Simulation summary

reaction Al(CH3CH(CH2)CH3)2(dmap)* → Al(CH3CH(CH2)CH3)2* + dmap* on Al-terminated NiAl(100), dmap: 1-dimethylamino-2-propoxide; r²SCAN+rVV10//rev-vdW-DF2 (remark: this method puts whole depositions too far uphill); reaction energy relative to isolated adsorbed species, without coadsorbate interactions -0.11 eV
amorphous In-Ga-Zn oxide (In:Ga:Zn = 1:4:1), O atom (bonded to 1 In and 2 Ga; 2.67 Å from the defect) at an O vacancy holding one H (charge +1; as H on metal; the missing O was bonded to 1 In and 2 Ga; nearest metals Ga at 2.0 Å, In at 2.1 Å, Ga at 2.2 Å, Ga at 3.1 Å and In at 3.6 Å); r2SCAN (remark: such values missed their lab check; a learned potential made the glass); ¹⁷O QCC (C_Q) 4.90 MHz; electric field gradient asymmetry parameter 0.53
Si, Ga$_{\mathrm{Si}}$-Fe$_{\mathrm{i}}$, lowest-energy configuration for each charge state; HSE06; change in defect formation energy at -1.5% volumetric strain under hydrostatic deformation, charge state +1, Fermi level at the VBM 94 meV; change in defect formation energy at +1.5% volumetric strain under hydrostatic deformation, charge state +1, Fermi level at the VBM -91 meV; ΔE$_f$ at -2% biaxial strain in the (001) plane, lowest-energy defect orientation, q = +1, E$_F$ = E$_{VBM}$ 241 meV; ΔE$_f$ at +2% biaxial strain in the (001) plane, lowest-energy defect orientation, q = +1, E$_F$ = E$_{VBM}$ 6 meV; strain-induced shift in formation energy for the lowest-energy defect orientation, uniaxial stress along [110], -1% strain, q = +1, E$_F$ = E$_{VBM}$ 97 meV; strain-induced shift in formation energy for the lowest-energy defect orientation, uniaxial stress along [110], +1% strain, q = +1, E$_F$ = E$_{VBM}$ -6 meV
h-BN (space group P6$_3$/mmc), Al$_{\mathrm{B}}$-O$_{\mathrm{N}}$, at the measured lattice, charge +1, atom: O with 2 B at 1.45 Å and 1 Al at 1.79 Å, part of the defect; HSE06 ΔSCF on r²SCAN geometries (remark: such values missed their lab check); O 1s XPS chemical shift vs. O on the N site (q = +1) -1.08 eV
a bilayer of BiTeBr (Te-Bi-Br from the bottom) in AbC AbC stacking, sites lettered from the bottom, anions in capitals; LDA (remark: not checked against measurements); valence band maximum with respect to the top-surface vacuum level -6.556 eV; CB edge position vs. top vacuum level -5.549 eV
silylated SiO$_2$ (α-cristobalite, (101) face) with 2.4 –OSi(CH₃)₃ and 2.4 residual OH per nm², Br atom (bonded to Ti; one of 4 alike) of intact adsorbed TiBr4, adsorbate coverage of 0.61 per nm²; HSE06 ΔSCF on r²SCAN+rVV10 geometries (remark: its lab check passed, but had no case like this; one of several forms of this termination); Br 3d5/2 core ionization energy (relative to the vacuum level of the surface with no adsorbate, calibrated using one experimental peak) 74.15 eV
reaction Hf(MeCp)2(NH2)* + H* → Hf(MeCp)(NH2)* + MeCpH* on Hf/N-terminated HfN(100), MeCpH: 1-methylcyclopentadiene; RPBE//rev-vdW-DF2 (remark: the saddle is only one stage's, and another may be higher; DFT didn't follow the whole path); activation energy relative to the separately adsorbed reactants 1.09 eV
amorphous multicomponent oxide with In, Ga and Zn cations in a mole ratio of 3:2:1, O atom (neighbours Zn at 1.99 Å (which has 4 O), In at 2.07 Å (6 O), In at 2.11 Å (6 O), In at 2.61 Å (5 O); 2.44 Å from the defect) at interstitial H (charge -1; as H on metal; nearest metals In at 1.8 Å, In at 1.9 Å, Zn at 3.0 Å, In at 3.2 Å and Ga at 3.2 Å); HSE06 ΔSCF on r²SCAN geometries (remark: not checked against measurements; a learned potential made the glass; usually not the lowest form at this charge; includes a lasting rearrangement of the glass; without the cell's charged background, about 0.2 eV higher per unit of positive charge); O 1s XPS binding energy shift vs. the mean over O atoms in the defect-free film -0.20 eV
clean Ir(111), band of the C-C stretch of CH bonded to two C and Ru (the higher in wavenumber of 2 such; 2 modes per cell) at the reacting site after the step RuCp2 → Ru(C5H5)* + C5H5*, cell covering 1.0 square nanometres; r²SCAN+rVV10 (remark: the product may have lower forms); average length of the stretching bonds 1.426 Å; Cartesian harmonic force constant k coupling the two atoms along their bond 28.0 eV/Å²
near-interface Ge dangling bond with two Si and one Ge back-bonds at SiO$_2$ on strain-relaxed Si$_{0.25}$Ge$_{0.75}$(001), 0.9 Å into the Si0.25Ge0.75 from interface 1, total charge 0, reaction: Ge• + HF → Ge-F + H; HISS (remark: one path at one site in one model; the released atom ends up bonded, not free; an end point may not be fully relaxed; the products have a lower arrangement; not checked against measurements); energy of the final state with respect to the neutral dangling bond plus free HF 0.34 eV
hydroxylated m-HfO$_2$($\bar{1}$11) slab with 2.3 singly coordinated and 2.3 bridge-bonded OH groups per nm² of surface, surface Hf atom (bonded to 6 O, and to F of the adsorbate; 1.6 Å below the adsorbate-free surface's top heavy atom) beside intact adsorbed CF2, adsorbate coverage of 0.76 per nm²; r²SCAN on r²SCAN+rVV10 geometries (remark: at best metastable, as a reacted form is lower; a bond of the surface opens); Bader atomic charge q(Hf) in the electronic ground state 2.67 e; net Bader charge of the core-ionized hafnium atom, core-hole charge included 2.80 e
interstitial O near the interface of SiO2 on Si(110), 0.9 Å into the amorphous SiO2 from interface 2, bonded to 2 Si at charge 0; r2SCAN (remark: one site in one model; shallow levels aren't counted; the defect moves or rebonds away from this site); charge state stable for all Fermi levels in the Si band gap 0.00 e
bixbyite La$_2$O$_3$, point defect In$_{\mathrm{La}}$, Wyckoff site 8a, coordination number 6 with O ligands, mean distance 2.45 Å, optimal growth conditions for this dopant, elemental-referenced chemical potentials -3.15 eV (In) and -7.53 eV (La); r²SCAN with HSE06 band edges + a polaron self-interaction correction (remark: not checked against measurements); E$_f$(q = +1, E$_F$ = E$_{VBM}$) 0.30 eV
Ga_1 on monolayer MoSe$_2$; HSE06+D3(BJ)//r²SCAN+rVV10 (remark: the same calculation in r2SCAN+rVV10 missed its lab check on metal adatoms; D3's coefficients switch near this geometry); adsorption energy relative to the free atom (negative = bound) -1.451 eV
amorphous GaF3, ligand transfer F* + SiCl2(CH3)2 → Cl* + SiFCl(CH3)2, which hands Cl to a top Ga atom (originally bonded to 5 F), 1.39 nm² cell; rev-vdW-DF2//r²SCAN+rVV10 (remark: not checked against measurements; one site of one small amorphous model); adsorption energy before reaction (negative if bound) -0.54 eV; energy of reaction between the separated reactants and the separated products -0.81 eV; energy of the adsorbed products relative to the separated reactants, before desorption -1.10 eV; energy to desorb the gaseous product 0.29 eV
Zn3 cluster on Co(0001), energetically best mounded or standing shape; RPBE; shortest intracluster Zn–Zn distance 2.57 Å; shortest adsorbate–Co(surface) distance 2.52 Å; Bader net charge on the supported cluster (positive = electron-deficient) 0.28 e; Hirshfeld-partitioned net spin moment on the supported cluster 0.0 μB; cluster adhesion energy referenced to the unrelaxed gas-phase cluster in its supported shape (positive means bound) 1.53 eV